Calculated properties

Crystal  Symmetry  System  expt.  Functional  Remark  Result
LaNiCuGa  No. 160  -  -  PBEsol  -  Θ_D (elastic) 269.4 K
TaIr  No. 141  -  -  PET-OMAD-S (machine-learned potential)  without LO-TO splitting  maximum zone-center phonon frequency (no LO-TO splitting) 195 cm⁻¹
TaSn2  No. 140  -  -  vdW-DF3-opt2  -  mean density of states in a window of roughly ±0.4 eV centred on E_F 0.576 states/eV per atom
ordered CdSe0.5S0.5  No. 156  superlattice period 1 + 1  -  PET-MAD-S 1.6+D3(BJ) (machine-learned potential)  -  cell volume per atom 27 Å3/atom
Cd2Al  P-62m  on the lattice of Ag2Al  -  optB88-vdW  doubtful  mean density of states in a window of roughly ±0.2 eV centred on E_F 0.434 states/eV per atom
K2BaMnBr6  No. 164  -  -  SCAN+rVV10  -  effective mass of electrons 1.07 m_0
In6P2AsSb3  No. 156  -  -  PBEsol  without LO-TO splitting  maximum zone-center phonon frequency (no LO-TO splitting) 300 cm⁻¹
Mg2YSi2  No. 123  -  -  WC  -  heat of formation -0.4 eV/atom
Ga2AlBP4  No. 160  -  -  PBEsol  -  softest optical mode frequency at q = 0 (negative if unstable) 68.12 cm⁻¹
aluminum (Al)  No. 191  -  Al (phase not stated): band gap 0 eV (a metal, no gap)  r2SCAN+rVV10  -  calculated band gap E_g 0.0 eV
Sc2Rh4CuPtB2  No. 139  -  -  PBEsol  -  heat of formation -0.7 eV/atom
ordered Ca2AsCl0.5I0.5  No. 166  -  -  LDA  -  C13 22.84 GPa; C33 56.61 GPa; C44 23.59 GPa; VRH Poisson's ratio 0.240; longitudinal wave velocity of the polycrystalline aggregate 4.426 km s⁻¹; isotropic aggregate V_S 2.587 km s⁻¹